Rb2(N3)Br (P4/mbm) | r2SCAN+rVV10 | dn_avg/dP: 21.06 10⁻³ per GPa | max. stress optical coefficient (SOC): 9.5 per TPa | maximum M_2 (longitudinal acoustic mode): 10.16 10⁻¹⁵ s³/kg | highest value of the Brillouin figure n⁷p²/(ρv): 191 10⁻⁹ m² s/kg
CsBrF2 (R-3m) | r2SCAN+rVV10 | dn_avg/dP: 24.80 10⁻³ per GPa | max. stress optical coefficient (SOC): 12.7 per TPa | maximum M_2 (longitudinal acoustic mode): 21.47 10⁻¹⁵ s³/kg | highest value of the Brillouin figure n⁷p²/(ρv): 333.4 10⁻⁹ m² s/kg
Na2HgS2 (P2_1/c) | r2SCAN+rVV10 | dn_avg/dP: 26.89 10⁻³ per GPa | max. stress optical coefficient (SOC): 47.79 per TPa | maximum M_2 (longitudinal acoustic mode): 41.36 10⁻¹⁵ s³/kg | highest value of the Brillouin figure n⁷p²/(ρv): 889 10⁻⁹ m² s/kg
Ba2ScSbO6 (Fm-3m) | r2SCAN | dn_avg/dP: -0.63 10⁻³ per GPa | max. stress optical coefficient (SOC): 2.55 per TPa | maximum M_2 (longitudinal acoustic mode): 0.36 10⁻¹⁵ s³/kg | highest value of the Brillouin figure n⁷p²/(ρv): 6.5 10⁻⁹ m² s/kg
SrZnBr4 (I-42m) | r2SCAN+rVV10 | dn_avg/dP: 23.98 10⁻³ per GPa | maximum M_2 (longitudinal acoustic mode): 31.57 10⁻¹⁵ s³/kg | highest value of the Brillouin figure n⁷p²/(ρv): 276 10⁻⁹ m² s/kg
LiGeBr3 (R-3) | PBEsol | dn_avg/dP: 61.13 10⁻³ per GPa | max. stress optical coefficient (SOC): 61.31 per TPa | maximum M_2 (longitudinal acoustic mode): 128 10⁻¹⁵ s³/kg | highest value of the Brillouin figure n⁷p²/(ρv): 2113.5 10⁻⁹ m² s/kg
CsAg2PS4 (Ama2) | r2SCAN+rVV10 | dn_avg/dP: 20.13 10⁻³ per GPa | max. stress optical coefficient (SOC): 33.15 per TPa | maximum M_2 (longitudinal acoustic mode): 25.2 10⁻¹⁵ s³/kg | highest value of the Brillouin figure n⁷p²/(ρv): 599.1 10⁻⁹ m² s/kg
Tl3BaInI6 (I4mm) | r2SCAN+rVV10 | dn_avg/dP: 62.00 10⁻³ per GPa | max. stress optical coefficient (SOC): 87 per TPa | maximum M_2 (longitudinal acoustic mode): 152.64 10⁻¹⁵ s³/kg | highest value of the Brillouin figure n⁷p²/(ρv): 1371.4 10⁻⁹ m² s/kg